Calculated properties

When few-layer MoS2 (N = 4, stacking order AbA BcB AbA BcB) (anions in capital letters, lowest plane first, electric field D/ε0 applied along the stacking axis, positive bottom to top, atoms not allowed to move) is calculated with r2SCAN+rVV10 (remark: not checked against measurements), the calculated electronic band gap with a field of 2 V/nm applied is 0.704 eV.